DFT results

When diffusion of the pair of substitutional Si and a vacancy on Al sites along the Σ3 (111)[1-10] symmetric tilt grain boundary in CsCl-type RhAl is calculated with DFT (r2SCAN) (remark: not checked against measurements), the segregation energy from the same defect in bulk RhAl (negative if bound) is -1.20 eV.